compound & space group & method & remark & result \\
\hline
Sc3GaCN & P-3m1 & HSE12s & - & density of states N(E) averaged over approximately E$_{F}$ ± 0.4 eV 0.421 states/eV per atom \\
intermetallic Sr$_{3}$Ca$_{5}$ & R-3m, No. 166 & TM & doubtful: it includes the strain energy of another functional's geometry & E$_{f}$ 0.02 eV per atom \\